WPt2 in I4/mmm, on the lattice of TaPt2 / HSE06 (remark: without LO-TO splitting) / highest Γ-point phonon frequency: 160 1/cm
rhombohedral La<sub>2</sub>PtAu in R-3m, rhombohedral / OFR2 / average volume per atom: 27.7 Å³ per atom
Nb5TaC3N3 in P3m1 / PBEsol / average volume per atom: 10.7 Å³ per atom
trigonal NaLiZrF<sub>6</sub> in P312, trigonal / PBEsol (remark: doubtful) / m<sub>h</sub>* (harmonic average over directions): 8.048 m_e
EuAg2GaGe in I4mm / HSE06 / calculated band gap: 0.00 eV
rhombohedral Zr<sub>2</sub>Ir<sub>3</sub>Cd<sub>2</sub> in R-3m, rhombohedral / PET-OMat-S (machine-learned potential) / G<sub>Hill</sub>: 38.20 GPa / Young's modulus (Voigt–Reuss–Hill average): 104.4 GPa / elastic constant C<sub>11</sub>: 213.3 GPa / elastic constant C<sub>12</sub>: 113.3 GPa / elastic constant C<sub>13</sub>: 85.94 GPa / elastic constant C<sub>33</sub>: 184.9 GPa
antiperovskite Co<sub>3</sub>InN / HSE06 (remark: without LO-TO splitting) / highest Γ-point phonon frequency: 580 1/cm
tetragonal W<sub>2</sub>RuIr in I4/mmm, tetragonal / SevenNet-l3i5 (machine-learned potential) / lowest zone-center optical phonon frequency (negative if imaginary): 60.88 1/cm
tetragonal Rb<sub>2</sub>SeCl<sub>4</sub>IBr in I4mm, tetragonal / PBEsol+D3(BJ)-ATM / average volume per atom: 28.7 Å³ per atom
monoclinic ordered Al<sub>0.5</sub>Ga<sub>0.5</sub>Se in Cm, monoclinic / rVV10 / bulk modulus: 28 GPa
monoclinic zirconium monogermanide (ZrGe) in Cm, monoclinic, at 3 GPa / PBEsol / average volume per atom: 19.0 Å³ per atom
orthorhombic ZrPtZn in Cmcm, orthorhombic / SevenNet-l3i5 (machine-learned potential) / bulk modulus: 130 GPa
MgCdSe2 in R3m / DD-RSH-CAM / calculated band gap: 2.73 eV
hexagonal YPt<sub>2</sub>Al<sub>3</sub> in P6/mmm, hexagonal / PET-OMAD-S (machine-learned potential) / elastic constant C<sub>44</sub>: 69.68 GPa / Poisson's ratio (Hill): 0.271 / longitudinal sound speed in the polycrystalline material: 4.919 km/s / isotropic aggregate V<sub>S</sub>: 2.755 km/s / elastic Debye temperature θ<sub>D</sub>: 353.7 K
trigonal HgCd<sub>3</sub>STe<sub>3</sub> in P3m1, trigonal / PBEsol / formation energy from the elements: -0.35 eV per atom
BaYCuS3 in Cmcm, +1.12% shear strain between [001] and [010] / r2SCAN+D3(BJ) / elastic strain energy: 0.142 meV per atom / shear stress σ<sub>s</sub>: 0.180 GPa